Computed values

With r²SCAN+SOC, we obtain for ZnAg (P$\bar{3}$m1, trigonal) a mean density of states in a window of roughly ±0.2 eV centred on E$_F$ of 0.265 states/eV per atom and an avg. Fermi velocity v$_F$ of 10.35 10⁵ m/s.

With r2SCAN, we obtain for TaPd$_5$ (Cmmm, orthorhombic) a mean density of states in a window of roughly ±0.2 eV centred on E$_F$ of 0.480 states/eV per atom.

With mBEEF, we obtain for tetragonal intermetallic TaNbCu₃Al₃ (P4mm) ((001) biaxial strain, ε = -3%) a mean density of states in a window of roughly ±0.2 eV centred on E$_F$ of 0.484 states/eV per atom.

With r²SCAN+rVV10, we obtain for Zr$_2$CoSi$_2$ (C2/m, monoclinic) (+1.6% [010] uniaxial strain) a mean density of states in a window of roughly ±0.2 eV centred on E$_F$ of 0.661 states/eV per atom, a ΔE vs. the undeformed cell of 2.365 meV per atom and a uniaxial stress (+ tensile, − compressive) of 3.099 GPa.

Calculations on InGdPtGe$_2$ (I$\bar{4}$m2, tetragonal) with PBEsol yield a mean density of states in a window of roughly ±0.2 eV centred on E$_F$ of 0.600 states/eV per atom, a spin polarization near the Fermi level of -15.41 %, an elastic modulus C$_{11}$ of 148.6 GPa, an elastic modulus C$_{12}$ of 75.55 GPa, an elastic modulus C$_{13}$ of 79.19 GPa and an elastic modulus C$_{33}$ of 124.9 GPa.

With LDA, we obtain for HfTa$_2$Nb$_2$ (C2/m, monoclinic) (cell parameters taken from TiTa$_2$Nb$_2$) a mean density of states in a window of roughly ±0.2 eV centred on E$_F$ of 1.452 states/eV per atom.

Calculations on MgHfIrZn (F$\bar{4}$3m, cubic) (cell parameters taken from MgTiIrZn) with optB88-vdW yield a mean density of states in a window of roughly ±0.2 eV centred on E$_F$ of 0.532 states/eV per atom and an avg. Fermi velocity v$_F$ of 4.958 10⁵ m/s.

Calculations on ZrW$_2$SSe$_5$ (Cm, monoclinic) with TM (remark: doubtful) yield a mean density of states in a window of roughly ±0.2 eV centred on E$_F$ of 0.269 states/eV per atom.

Calculations on Mn$_2$CoSn (F$\bar{4}$3m, cubic) (+1.2% [111] uniaxial strain) with r2SCAN yield a mean density of states in a window of roughly ±0.2 eV centred on E$_F$ of 0.215 states/eV per atom, an avg. Fermi velocity v$_F$ of 7.975 10⁵ m/s, a spin polarization near the Fermi level of 53.09 %, a maximum site-projected spin moment of 3.924 μ_B, a ΔE vs. the undeformed cell of 1.086 meV per atom and a uniaxial stress (+ tensile, − compressive) of 1.992 GPa.

Calculations on InCu (P6$_3$/mmc, hexagonal) with WC yield a mean density of states in a window of roughly ±0.2 eV centred on E$_F$ of 0.443 states/eV per atom and an avg. Fermi velocity v$_F$ of 10.26 10⁵ m/s.

With mBEEF, we obtain for ZrTi$_2$Se$_6$ (P$\bar{3}$m1, trigonal) (-3.6% [1$\bar{1}$00] uniaxial strain, lateral dimensions fixed) a mean density of states in a window of roughly ±0.2 eV centred on E$_F$ of 0.169 states/eV per atom.

With TM, we obtain for W$_3$Co (Pm$\bar{3}$n, cubic) (cell parameters taken from V$_3$Co) a mean density of states in a window of roughly ±0.2 eV centred on E$_F$ of 1.000 states/eV per atom, a spin polarization near the Fermi level of -19.87 % and a maximum site-projected spin moment of 0.650 μ_B.